{"compound": "LiHS", "space_group": "Ama2", "method": "r²SCAN", "structural energy difference relative to the Pcca form [meV/atom]": 0.010}
{"compound": "F6KRbV", "space_group": "F-43m", "method": "PET-OMat-S (machine-learned potential)", "lowest ω_opt(Γ) (< 0 if imaginary) [cm-1]": -69.10}
{"compound": "cobalt", "space_group": "Fm-3m", "method": "EAM (force field)", "Poisson's ratio ν_H in the Hill approximation": 0.347, "v_L (polycrystal) [km s⁻¹]": 5.406, "polycrystalline shear wave velocity [km s⁻¹]": 2.615, "θ_D from elastic constants [K]": 391.4, "expt.": "Poisson's ratio 0.337 (β (fcc), 298 K), Debye temperature 410 K (cubic); Co (fcc + hcp): longitudinal speed of sound 5.749 km/s (polycrystal, cast, mixed 33% fcc and 67% hcp); Co (hcp, P63/mmc): transverse speed of sound 3037 m/s (polycrystal)"}
{"compound": "ordered W0.5Mo0.5Se2", "space_group": "P-6m2", "system": "biaxial ε_∥ = +1%, (0001) plane", "method": "PBE+D3(BJ)", "lowest ω_opt(Γ) (< 0 if imaginary) [cm-1]": 27.64}
{"compound": "InGa2Al3Sb6", "space_group": "Pm", "method": "GGA-PBEsol", "bulk modulus [GPa]": 51}
{"compound": "AuIn4Ni7", "space_group": "P-6m2", "system": "at p = 16 GPa", "method": "GGA-PBEsol", "a-axis lattice constant [Å]": 4.211, "unit-cell parameter c [Å]": 10.19, "ρ [g/cc]": 11.32, "mean distance to the closest neighbouring atom [Å]": 2.450, "shortest Ni–neighbor distance in the first coordination shell [Å]": 2.431, "maximum distance from Ni to its first-shell neighbors [Å]": 2.786}
{"compound": "AuCu3Sn4", "space_group": "P2/m", "method": "SevenNet-l3i5 (machine-learned potential)", "lowest ω_opt(Γ) (< 0 if imaginary) [cm-1]": 28.76}
{"compound": "Be5CdSe6", "space_group": "P3m1", "method": "GGA-PBEsol", "remark": "without LO-TO splitting", "highest-frequency Γ mode without LO–TO splitting [cm-1]": 563}
{"compound": "Al2GaInN4", "space_group": "I-4", "system": "at p = 2.5 GPa", "method": "GW (G₀W₀@PBE)", "calculated smallest valence-to-conduction band gap at the same k-point [eV]": 3.383}
{"compound": "FP2RbW", "space_group": "P4/mmm", "method": "r²SCAN", "DOS within ~0.2 eV of E_F [states/eV per atom]": 0.513}
{"compound": "ordered IrSi0.25Ge0.75", "space_group": "Cm", "system": "keeping the Co4SiGe3 lattice", "method": "r2SCAN+rVV10", "DOS within ~0.2 eV of E_F [states/eV per atom]": 0.323}
{"compound": "shandite (Ni3Pb2S2)", "system": "biaxial ε_∥ = +3%, (0001) plane", "method": "GGA-PBE", "average in-plane stress (σ_xx + σ_yy)/2 (tensile > 0) [GPa]": 2.418}
{"compound": "CaCdF4", "space_group": "P4/mmm", "system": "+1.6% biaxial strain in the (100) plane", "method": "MS2", "electron effective mass m* [m0]": 0.51}
{"compound": "ordered Ge0.125Si0.875", "space_group": "R3", "system": "biaxial ε_∥ = +2.4%, (0001) plane", "method": "PET-OMat-S (machine-learned potential)", "mean atomic volume [Å^3/atom]": 19.4}
{"compound": "CaPbTe2", "space_group": "P4/mmm", "system": "+0.8% biaxial strain in the (001) plane", "method": "LDA", "electron effective mass m* [m0]": 0.12}
{"compound": "Ba3ZrTi2O9", "space_group": "Pmm2", "system": "at 4 GPa", "method": "r²SCAN", "a-axis lattice constant [Å]": 4.050, "b [Å]": 12.03, "unit-cell parameter c [Å]": 4.105, "ρ [g/cc]": 6.171, "mean distance to the closest neighbouring atom [Å]": 2.117, "shortest Zr–neighbor distance in the first coordination shell [Å]": 2.025}